HSE06 ΔSCF run on Si4O5N2 on Si(001), N atom (bonded to 4 Si at 1.79 to 2.02 Å; 5.9 Å from the defect's centre; 1.7 Å into the amorphous Si4O5N2 from the interface) at a Si vacancy (charge 0; 1.8 Å into the Si from the interface) in a stack (remark: atoms' shifts narrowly missed their lab check; one small model of the interface; atoms move off their sites; not converged with the cell's size) finished: core-level N 1s binding-energy shift (relative to the same atom without the defect) = 1.67 eV
CCSD(T)//ωB97X-D3(BJ) run on the gas-phase dissociative ionization e⁻ + C2H5 → C2H4⁺ + H + 2 e⁻, parent molecule: ethyl radical (remark: not checked against measurements) finished: thermochemical threshold energy at 0 K = 11.96 eV
PBEsol run on Ru in P6_3/mmc, #194, random distribution of interstitial nitrogen, N_defects/N_sites = 6.2/100 finished: typical distance from N to the nearest N = 3.25 Å, typical distance from N to the nearest Ru = 1.99 Å, typical distance from Ru to the nearest Ru = 2.59 Å
rev-vdW-DF2 run on reaction Rh(cod)Cp(g) + 1/9 (CH3)3CNH2(g) → Rh(s) + 5/6 cod(g) + 7/6 CpH(g) + 5/18 CH3CCH(g) + 1/9 HCN(g), cod: 1,5-cyclooctadiene (remark: this method missed its lab check, putting depositions too far uphill) finished: electronic reaction energy = 1.30 eV, reaction free energy with each gas at 1 bar (200 °C) = 0.04 eV, reaction free energy with each gas at 1 bar (300 °C) = -0.21 eV, reaction free energy with each gas at 1 bar (400 °C) = -0.45 eV
r²SCAN on rescaled PBEsol geometries run on Pt in Fm-3m, #225, isolated 2.94 nm thick (111) slab, 13-layer slab (remark: this method missed its lab check on elements' work functions) finished: work function = 5.78 eV
HSE06 run on ordered Hf0.5Zr0.5O2 in Pc, #7, complex formed by a vacant O site and a C-for-O substitution, polar orthorhombic phase, Hf and Zr in alternate (001) planes, charge -1, spin 1/2, on the O site with 1 Hf and 2 Zr at a mean 2.11 Å and the O site with 2 Hf and 2 Zr at a mean 2.19 Å, about C1 symmetry, nucleus: O with 2 Zr at 2.06 to 2.13 Å and 1 Hf at 2.14 Å, 2.13 Å from the atom with the most spin (remark: this charge is never the stable one) finished: principal ¹⁷O hyperfine value (smallest in size) = -3.53 MHz, principal ¹⁷O hyperfine value (middle in size) = -3.67 MHz, principal ¹⁷O hyperfine value (largest in size) = -12.1 MHz, core-polarization part of the isotropic ¹⁷O hyperfine coupling = 1.85 MHz
r²SCAN+rVV10 run on one Ru atom on free-standing graphene with a single C vacancy whose 3 rim atoms are replaced by N, at the transition state for passing through finished: deformation energy of the sheet = 2.92 eV
r²SCAN-D4//ωB97X-D3(BJ) run on the gas-phase ion-pair formation e⁻ + MoO2Cl(OH) → MoO2(OH)⁺ + Cl⁻ + e⁻ (remark: not checked against measurements) finished: thermochemical threshold energy at 0 K = 9.74 eV
B2GP-PLYP-D3(BJ)//ωB97X-D3(BJ) run on gas-phase ion-pair process e⁻ + Co(CO)(NO)(N2) → Co(CO)(N2)⁺ + NO⁻ + e⁻ (remark: not checked against measurements) finished: thermochemical threshold energy at 0 K = 7.96 eV
rev-vdW-DF2 run on *SiF3 → *SiF2 + *F on CoSi2(111) (Si-terminated) (remark: not checked against measurements) finished: reaction energy (each species adsorbed separately) = 0.54 eV
PBE0-D3(BJ) on r²SCAN+rVV10 geometries run on amorphous phase of Al2O3, reaction Al-O + HF → Al-F + H-O of one molecule with one Al-O bond, attack on the Al of an AlO5 unit at one 1.88 Å bond chosen for a low saddle point, leaving O shared by 3 Al at 94° and 131° to that bond (remark: a learned potential made the glass) finished: calculated gap of the cell at Γ (before the molecule comes) = 6.23 eV, calculated gap of the cell at Γ (with the molecule beside it, before it reacts) = 6.20 eV, calculated gap of the cell at Γ (at the transition state) = 6.25 eV, calculated gap of the cell at Γ (in the product) = 6.24 eV
B2GP-PLYP-D3(BJ)//ωB97X-D3(BJ) run on the gas-phase ion-pair formation e⁻ + GaMe2(OH) → GaMe2⁺ + OH⁻ + e⁻ (remark: not checked against measurements) finished: thermochemical threshold energy at 0 K = 8.82 eV
ωB97M-V//r²SCAN+rVV10 run on clean anatase TiO2 (001) slab, etch step *TiF + HF(g) → *TiF-F + H (on 1 OH) (HF splitting its H-F bond; once the site has reacted with 1 HF), 1.28 nm² surface cell (remark: not checked against measurements; other bonds change too) finished: energy of the same dissociation (from the separated reactants to its lowest product found, which may be bonded otherwise than in the equation) = -0.99 eV
optB88-vdW//rev-vdW-DF2 run on SiH3SiH2_ads on nickel (111) (remark: the same calculation in rev-vdW-DF2 missed its lab check; some starts fell apart, so it may be short-lived) finished: formation energy (against SiH4(g) and H2(g)) = -1.67 eV
LAK on r²SCAN geometries run on a-InGaZnO4 obtained at a quenching rate of 3 K ps⁻¹, Zn atom (bonded to 4 O; 3.19 Å from the defect) at interstitial H (charge +1; as a hydroxyl; nearest metals Ga at 2.3 Å, In at 2.5 Å, In at 2.8 Å, In at 3.1 Å and Zn at 3.2 Å) (remark: such values missed their lab check; a learned potential made the glass) finished: quadrupole coupling C_Q of ⁶⁷Zn = -31.0 MHz
r²SCAN+rVV10 run on single Mo adatom at a close-packed step on Mo(110) with Al in every other edge site (remark: this method missed its lab check on metal adatoms; the adatom is metastable, as it's lower once it enters or rearranges the surface; the slab's magnetism may be an artefact; the added element's arrangement is assumed) finished: adsorption energy at the step's foot, from the free atom (negative if bound) = -5.408 eV
rev-vdW-DF2 run on ring-closed CCCHCHCHCH adsorbed on the aluminum-terminated (100) face of RuAl finished: net Bader charge on the adsorbate = -1.52 e, work function change on adsorption (one adsorbate per 1.07 nm²) = 0.65 eV, highest harmonic wavenumber of the adsorbate = 3080 cm-1
r2SCAN run on alpha-quartz GeO2 in P3_121, #152, Cl-for-O substitution (remark: this charge state isn't settled) finished: distance from the Cl atom to its nearest neighbour, Ge (charge +1) = 2.12 Å, displacement of the Cl atom from the lattice site (charge +1) = 0.35 Å, distance from the Cl atom to its nearest neighbour, Ge (charge 0) = 2.15 Å, displacement of the Cl atom from the lattice site (charge 0) = 0.85 Å, distance from the Cl atom to its nearest neighbour, Ge (charge -1) = 2.35 Å, displacement of the Cl atom from the lattice site (charge -1) = 1.50 Å
rev-vdW-DF2 run on HN(CH3)2_ads on tungsten (110) (remark: this method missed its lab check) finished: adsorption energy (negative if bound) = -1.40 eV, formation energy (against CH4(g), NH3(g) and H2(g)) = 0.49 eV
RPBE run on Σ57(871)[-111] STGB in bcc Ta (remark: not checked against measurements; may depend on the cell's size) finished: work of separation = 3.82 J/m²
r²SCAN on HSE06 geometries run on sinoite (Si2N2O), Fe-for-Si substitution, charge -2, spin 2, about C1 symmetry, nucleus: Si with 3 N at 1.64 to 1.75 Å and 1 O at 1.65 Å, 2.97 Å from the atom with the most spin finished: net spin on the atom (in its Voronoi cell) = 0.013 electrons
G0W0@r²SCAN + r²SCAN relaxation energies run on baddeleyite-type HfO2, Mo at an interstitial site (remark: a lower state may be missing; less sure for a partly filled d or f shell; the host's gap may be too narrow; not converged with the cell's size; not checked against measurements) finished: transition level above valence band (+1/0) = 4.42 eV
r²SCAN+rVV10 run on a-SiO2 (4.1 OH/nm²), gain peak (mostly the antisymmetric N-C stretch of CH3 bonded to N) in the infrared difference spectrum (after less before, reacting groups only, field normal to the surface, 20 cm-1 line width) of the step O-H* + SiMe2(NMe2)2 → O-SiMe(NMe2)2* + CH4, cell area 1.5 nm² (remark: not checked against measurements; one small patch, and a learned potential made the glass; the product may have lower forms) finished: infrared intensity gained (per cell, as that of one line of the same height) = 54 km/mol
r2SCAN run on amorphous In-Zn oxide (In:Zn = 1:3), O atom (bonded to 1 In and 3 Zn; 3.44 Å from the defect) at an O vacancy holding two H (charge 0; as two H on metals; the missing O was bonded to 1 In and 3 Zn; nearest metals Zn at 2.1 Å, Zn at 2.1 Å, Zn at 2.3 Å, In at 2.3 Å and Zn at 3.2 Å) (remark: such values missed their lab check; a learned potential made the glass) finished: quadrupole coupling C_Q of ¹⁷O = 3.54 MHz, field-gradient asymmetry η = 0.57